Calculated properties

- bare (110)-oriented copper surface, surface Cu atom (bonded to 7 Cu, and to N of the adsorbate; 0.1 Å above the adsorbate-free surface's top heavy atom; one of 4 alike) beside the adsorbed product of the step N2H4 → NH2* + NH2* (N2H4 dissociates at its N-N bond), at a coverage of 0.93/nm²: PBEsol ΔSCF on r²SCAN+rVV10 geometries (remark: the product may have lower forms) Cu 2p3/2 core-level binding energy (CLBE, Fermi-level reference, aligned to one measured peak) 932.33 eV, Cu 2p3/2 relative binding energy (substrate line set to zero) -0.48 eV